the reaction Rh(MeCp)(chd)* → Rh(MeCp)* + chd* on Rh(211) precovered with 11.2 H per nm², 1.78 nm² cell, chd: 1,3-cyclohexadiene by RPBE//rev-vdW-DF2 (remark: an adsorbate's ring lies on the surface, and has nearly left its metal; DFT didn't follow the whole path; an earlier saddle may be higher; the reactant is unbound in this method, so this means little) -> intrinsic activation energy of the surface step, from the adsorbed reactant 0.91 eV
reaction Ir(cod)(Cp)* → Ir(cyclo[CCHCHCHCH])(cod)* + H* on Ir(211) precovered with 7.7 NH per nm², 1.82 nm² cell, cod: 1,5-cyclooctadiene by RPBE//rev-vdW-DF2 (remark: an adsorbate's ring lies on the surface, and has nearly left its metal; the reactant is unbound in this method, so this means little; the top lies below the separated reactants or products) -> intrinsic activation energy of the surface step, from the adsorbed reactant -0.72 eV
reaction Ru(C2H5)Cp(CO)2* → Ru(C2H5)(CO)2* + (Cp)* on Ru(0001) precovered with 10.1 O per nm², 1.59 nm² cell by r2SCAN+rVV10//rev-vdW-DF2 (remark: the same calculation in rev-vdW-DF2 missed its lab check on clean surfaces' barriers; a lower path may have been missed; DFT didn't follow the whole path) -> intrinsic activation energy of the surface step, from the adsorbed reactant 2.02 eV, transition-state level on the energy profile, with the gas-phase reactant as zero 0.23 eV
the reaction MoF6* → MoF5* + F* on Mo(110) precovered with 10.7 O per nm², 1.12 nm² cell by optB88-vdW//rev-vdW-DF2 (remark: the same calculation in rev-vdW-DF2 missed its lab check on clean surfaces' barriers; the layer rearranges into a higher form than its reference, and a lower one may exist; an adsorbed state may be short-lived; the layer has a lower arrangement that the search missed) -> intrinsic activation energy of the surface step, from the adsorbed reactant 0.31 eV
CH₃N(CH₂)CH₂CH₂N(CH₃)CH₃(a) → CH₃N(CH₃)CH₂CH₂N(CH₂)CH₂(a) + H(a) on CoSi₂(110)-Co/Si by RPBE//rev-vdW-DF2 (remark: the barrier may be too low, as DFT didn't follow the whole path) -> intrinsic activation energy of the surface step, from the adsorbed reactant 1.17 eV